Calculated properties

scheelite-type NaReO4, N_O defect, 12.5% N / PBE+rVV10L / net magnetic moment of the simulation cell (spin only) 1 μB / max. atomic spin moment ms 0.468 μB
tetragonal WMoO6 (P4mm, #99), neutral Va_Mo defect, 32-atom cell / DFT (PBEsol) (remark: doubtful: the moment doesn't fit the electron count, so bands are partly filled on this k-mesh) / theoretical maximum gap around the Fermi energy 1.153 eV / theoretical E_LUMO − E_HOMO 0.000 eV
rhombohedral K2BiPb3 (R-3m, #166) / vdW-DF-cx (remark: doubtful: the k-mesh, or the interpolation on it, may be too coarse) / E_f -0.3 eV atom⁻¹
monoclinic AgCu3As4S4 (Pm, #6) / DFT (PBEsol) / D(E) averaged from about 0.4 eV below to about 0.4 eV above EF 0.107 states/eV per atom
orthorhombic HfZrTiN3 (Imm2, #44) / PET-OMAD-S (machine-learned potential) / B0 242 GPa
(100) orthorhombic PdNiGeSi surface (Pmn21, #31), 7.0 Å film / DFT (PBE) / D(E) averaged from about 0.2 eV below to about 0.2 eV above EF 0.421 states/eV per atom
In2Ga3P5 (Cm), (010) surface, 8.0 Å film / PET-MAD-S 1.6 (machine-learned potential) / specific surface energy 0.8 J m-2
LaBO3 (Pnma), (010) surface, 10.2 Å film / DFT (PBEsol) / E_vac − E_VBM 6.4 eV